cubic AuAl2 in Fm-3m, #225, argon interstitial, most stable site, Ar next to 8 Al and 6 Au
functional: r2SCAN
ħω_min of the three Ar normal modes (frozen host): 24 meV
Ar LVM energy (middle of 3 modes, fixed host): 24 meV
vibrational quantum hν of Ar in a rigid host (stiffest of three modes): 24 meV

cubic ZrN in Fm-3m, #225, Ar_i diffusion, at rest Ar takes a site of N and pushes that atom out, at the highest saddle for diffusion in three dimensions, Ar next to 4 N and 6 Zr, host N displaced off the lattice sites
functional: r2SCAN
ħω_min of the three Ar normal modes (frozen host): 33 meV
Ar LVM energy (middle of 3 modes, fixed host): 34 meV
vibrational quantum hν of Ar in a rigid host (stiffest of three modes): 38 meV